{"compound": "2H-molybdenum(IV) sulfide", "space_group": "P6₃/mmc, No. 194", "system": "neutral Mo vacancy, in the sulfur-rich limit, using a cell of 24 atoms", "method": "PBE+D3(BJ)", "formation enthalpy [eV]": 3.91}
{"compound": "GaAlNAs", "space_group": "P3m1, No. 156", "system": "neutral Ga antisite on the Al site (site 1 of 3), 36-atom supercell, referenced to the pure elements", "method": "PET-OMat-S (machine-learned potential)", "formation enthalpy [eV]": 0.84}
{"compound": "Ga2Te5", "space_group": "I4/m", "system": "neutral H interstitial, 28-atom cell, Te-rich", "method": "r²SCAN", "formation enthalpy [eV]": 1.31}
{"compound": "vanadium molybdenum nitride VMoN₂", "space_group": "P-3m1, No. 164", "system": "neutral vanadium antisite on the Mo site, 36-atom supercell, referenced to the pure elements", "method": "PBEsol", "remark": "doubtful: it includes the strain energy of another functional's geometry", "formation enthalpy [eV]": -1.06}